Simulation summary

TiIr2Al8 in Immm, Ag substituting for Ir, 1 in 6 / PBEsol / density of states within about 0.4 eV of the Fermi energy: 0.267 states/eV per atom